Calculated properties

[HSE06] cesium nickel chloride CsNiCl₃ (P6₃/mmc, #194), (213̄0) facet, Cl termination above Cl, Cs and Cl, from the bulk band edges: ionization potential = 7.5 eV
[r²SCAN+rVV10] (100)-oriented USbTe surface (P4/nmm, #129), a half layer of USbTe termination above USbTe: Sb surface-atom displacement along the outward normal, referenced to the slab center = 0.06 Å, U surface-atom displacement along the outward normal, referenced to the slab center = -0.27 Å, Te surface-atom displacement along the outward normal, referenced to the slab center = 0.04 Å
[r2SCAN] (001)-oriented intermetallic Fe₃Ni₂Pd surface (Cmmm, #65), 3 Fe termination above Ni₂Pd: E_vac − EF = 4.6 eV
[r²SCAN with HSE06 band edges] Al₇BN₈ (Cm, #8), Al interstitial (Alᵢ), growth conditions giving the lowest defect formation energy: formation energy for EF in the middle of the band gap = 2.25 eV
[r²SCAN with HSE06 band edges] Ga₂Cu₂SeS₃ (C2, #5), Ga vacancy (VGa) (remark: further charges may be stable): unpaired electron count at charge 0 = 1, unpaired electron count at charge -2 = 1, unpaired electron count at charge -3 = 0.00
[r²SCAN+rVV10 with HSE06 band edges] lanthanum arsenide LaAs₂ (P2₁/c, #14), La vacancy (VLa) (remark: further charges may be stable): (−2/−3) defect level above the top of the valence band = 0.14 eV, (−2/−3) defect level below the bottom of the conduction band = 0.26 eV
[r²SCAN with HSE06 band edges] Sr₆YAlB₆O₁₈ (R3̄, #148), Si-on-Al substitution (SiAl), growth conditions giving the lowest defect formation energy: charge-state +1 formation energy (EF at the VB maximum) = -3.01 eV, charge-state 0 formation energy (EF at the VB maximum) = 3.00 eV, charge-state -1 formation energy (EF at the VB maximum) = 7.74 eV
[r2SCAN] (001)-oriented Mg₂BaSi₂O₇ surface (C2/c, #15), MgO termination above O: ESS − EV (filled surface states) = 0.48 eV, offset of the empty surface band minimum below the bulk CBM = 0.71 eV, isotropic surface stress f (tensile positive) = 0.6 N/m
[r²SCAN+rVV10 with HSE06 band edges] indium arsenide InAs, Nb-on-In substitution (NbIn): (+2/+1) defect level above the top of the valence band = 0.13 eV, (+2/+1) defect level below the bottom of the conduction band = 0.29 eV, (+1/0) defect level above the top of the valence band = 0.39 eV, (+1/0) defect level below the bottom of the conduction band = 0.04 eV
[r2SCAN] Dy4PdGa12 (Im-3m), neutral Pd vacancy, Pd-rich: E_f = 2.5 eV
[r²SCAN+rVV10] C2H7N4NaO2 (Pnma), (110) surface, ending in H (out of H4N4) over H (out of NaCHO2), C (out of CHN2), half a plane of H, HN2 (out of CHN2), NaCO2 (out of NaCHO2), H, H3N4 (out of H4N4) and H, from the bulk band edges: electron affinity = 1.4 eV
[r²SCAN with HSE06 band edges] GaAlN2 (Pmc21), Ga vacancy: E_ZPL (electron capture, initial charge -2) = 1.32 eV, lattice reorganization energy λ (e⁻ capture, initial q = -2) = 0.53 eV, mean energy of the phonons coupled to electron capture by a center of charge -2 = 73 meV, HR factor S, lower limit (e⁻ capture, charge state -2) = 7.2, classical energy barrier to non-radiative electron capture by the defect in charge state -2 = 0.29 eV, PL band maximum ħω_max for radiative capture of a CBM electron in charge state -2 = 0.79 eV
[r2SCAN] nickel palladium silicide NiPd₃Si₄ (P2₁/m, #11), As as a dilute alloying solute (remark: it replaces Si): enthalpy of dissolution per solute atom at saturation = 0.85 eV, change in volume on solute incorporation = 3.5 Å³ per solute atom
[HSE06] rorisite (CaClF) (P4/nmm), (001) surface, ending in Cl over Ca, from the bulk band edges: ionization potential = 9.0 eV
[r2SCAN] (101̄1)-oriented AlB2-type HoB₂ surface, B termination above Ho: E_vac − EF = 3.3 eV
[HSE06] CdAg₂SiSe₃S (Cm, #8), Co-on-Cd substitution (CoCd): (0/−1) defect level above the top of the valence band = 1.28 eV, (0/−1) defect level below the bottom of the conduction band = 0.23 eV